Simulation summary

amorphous SiO2 with 4.1×10¹⁴ OH/cm², reaction O-H* + CCTBA → O-Co2(CO)6(C6H10·H)* (CCTBA = dicobalt hexacarbonyl tert-butylacetylene) at a full inhibitor layer of (dimethylamino)trimethylsilane (bound by SiMe3(NMe2) + H* → SiC3H9* + C2H7N; 2.8 per nm²), 10 Pa gas pressure, 1.45 nm² cell; transition-state theory on HSE06-D3(BJ)//r2SCAN+rVV10 (remark: not checked against measurements; a structure isn't fully relaxed; from a constrained structure, not a true saddle; one patch of a glass that a learned potential made; other bonds change too; the slab has a lower form; with estimated vibrations); log10 of the rate constant of the reaction from the adsorbed state in s⁻¹ (250 °C) -27.0
bare W(110) surface, H2O adsorbed on a full inhibitor layer of trimethoxy(phenyl)silane (bound by SiPh(OMe)3 → SiC9H13O3* + ½ H2; 1.3 per nm²), in-plane cell area 1.48 nm²; r2SCAN+rVV10 (remark: this method missed its lab check on layers' densities and losses; includes a rearrangement of the surface; some of the layer's molecules broke further as it was packed); molecular adsorption energy (negative if bound) -0.92 eV
bare Cu(111) surface, reaction Hf(OiPr)4 → C12H27HfO4* + H* (by C-H scission; Hf(OiPr)4 = tetraisopropoxohafnium) at a full inhibitor layer of aniline (bound by aniline → C6H6N* + ½ H2; 5.4 per nm²), less one molecule per cell,, 10 Pa gas pressure, 1.48 nm² cell; transition-state theory on optB88-vdW//r2SCAN+rVV10 (remark: not checked against measurements; with estimated vibrations); log10 of the rate constant of the reaction from the adsorbed state in s⁻¹ (250 °C) -4.3; log10 of the reverse rate constant in s⁻¹ (250 °C) 8.8; log10 of the reaction probability per collision (250 °C) -13.7
bare TiN(100) slab, tris(methylcyclopentadienyl)yttrium adsorbed on a full inhibitor layer of aniline (bound by aniline → C6H6N* + ½ H2; 4.5 per nm²), in-plane cell area 1.78 nm²; r2SCAN+rVV10 (remark: not checked against measurements); molecular adsorption energy (negative if bound) -0.55 eV
bare Ru(0001) surface, reaction C8H10N* + H2 → PhNMe2 + H* at a full inhibitor layer of N,N-dimethylaniline (bound by PhNMe2 → C8H10N* + ½ H2; 1.9 per nm²), 10 Pa gas pressure, 1.57 nm² cell; transition-state theory on r2SCAN+rVV10 (remark: this method missed its lab check on layers' densities and losses); Arrhenius activation energy of desorption of the gaseous product (250 °C) 2.49 eV; log10 of the prefactor of desorption of the gaseous product in s⁻¹ (250 °C) 20.2; log10 of the rate constant of desorption of the gaseous product in s⁻¹ (250 °C) -3.7
bare NiAl(110) slab, reaction Ru(tmm)(CO)3 → Ru(tmm)(CO)2* + CO* (Ru(tmm)(CO)3 = tricarbonyl(trimethylenemethane)ruthenium), 10 Pa gas pressure, 0.92 nm² cell; transition-state theory on optB88-vdW//r2SCAN+rVV10 (remark: r2SCAN+rVV10 missed its lab check on sticking probabilities; a higher saddle may lie on the way; a lower path may exist; the adsorbed molecule has a nearly broken bond; the product can fall back, so it assumes a further step that takes 1 s; with estimated vibrations); log10 of the net rate per site in s⁻¹, ignoring competing reactions (150 °C) 2.8; log10 of the net rate per site in s⁻¹, ignoring competing reactions (250 °C) 1.9; log10 of the net rate per site in s⁻¹, ignoring competing reactions (350 °C) 0.2; log10 of the net rate per site in s⁻¹, ignoring competing reactions (450 °C) -1.5
HfO2 (amorphous, bare surface), Mo(CO)6 adsorbed, in-plane cell area 1.19 nm²; transition-state theory on rev-vdW-DF2//r2SCAN+rVV10 (remark: this method missed its lab check on desorption; one patch of a glass that a learned potential made); Arrhenius activation energy of molecular desorption (250 °C) 0.73 eV; log10 of the rate constant of molecular desorption in s⁻¹ (150 °C) 8.8; log10 of the rate constant of molecular desorption in s⁻¹ (250 °C) 10.5; log10 of the rate constant of molecular desorption in s⁻¹ (350 °C) 11.7; log10 of the rate constant of molecular desorption in s⁻¹ (450 °C) 12.5
GaN(0001) with 0.75 ML OH + 0.25 ML H2O on the surface Ga atoms, HfCl4 adsorbed, in-plane cell area 1.05 nm²; transition-state theory on ωB97M-V//r2SCAN+rVV10 (remark: not checked against measurements; includes a surface proton's move; the polar slab has an unscreened field; the slab has a lower form); Arrhenius activation energy of molecular desorption (250 °C) 2.15 eV; log10 of the rate constant of molecular desorption in s⁻¹ (150 °C) -6.7; log10 of the rate constant of molecular desorption in s⁻¹ (250 °C) -1.8; log10 of the rate constant of molecular desorption in s⁻¹ (350 °C) 1.5; log10 of the rate constant of molecular desorption in s⁻¹ (450 °C) 3.9
amorphous WO3 with 4.1 OH/nm² (model of the native oxide on W), HfCl4 adsorbed on a full inhibitor layer of butylphosphonic acid (bound by BuPO3H2 + OH* → PC4H10O3* + H2O; 1.4 per nm²), in-plane cell area 1.46 nm²; transition-state theory on r2SCAN+rVV10 (remark: not checked against measurements; one patch of a glass that a learned potential made; the adsorbed precursor has a lower state, perhaps behind a barrier; with estimated vibrations); Arrhenius activation energy of molecular desorption (250 °C) 1.15 eV; log10 of the prefactor of molecular desorption in s⁻¹ (250 °C) 17.4; log10 of the rate constant of molecular desorption in s⁻¹ (150 °C) 3.8; log10 of the rate constant of molecular desorption in s⁻¹ (250 °C) 6.4; log10 of the rate constant of molecular desorption in s⁻¹ (350 °C) 8.2
bare Mo(110) surface, reaction Si(NCO)4 → Si(NCO)3* + NCO* at a full inhibitor layer of aniline (bound by aniline → C6H6N* + ½ H2; 2.6 per nm²), in-plane cell area 1.54 nm²; rev-vdW-DF2//r2SCAN+rVV10 (remark: not checked against measurements; an unconfirmed saddle); transition-state energy (relative to the separated reactants) 1.13 eV; activation barrier (from the adsorbed state) 1.78 eV; shift of the transition-state energy by the inhibitor (inhibited less uninhibited surface, each at its best site) 4.87 eV
bare TaN(100) (cubic, distorted), reaction RuCpEt(CO)2 → Ru(C5H5)(CO)2* + Et* (RuCpEt(CO)2 = dicarbonyl(cyclopentadienyl)(ethyl)ruthenium), 10 Pa gas pressure, 1.54 nm² cell; transition-state theory on r2SCAN+rVV10 (remark: this method missed its lab check on sticking probabilities; a structure isn't fully relaxed; the ideal slab's distortion is peculiar to this cell); log10 of the net rate per site in s⁻¹, ignoring competing reactions (150 °C) 4.2; log10 of the net rate per site in s⁻¹, ignoring competing reactions (250 °C) 4.2; log10 of the net rate per site in s⁻¹, ignoring competing reactions (350 °C) 4.1; log10 of the net rate per site in s⁻¹, ignoring competing reactions (450 °C) 4.1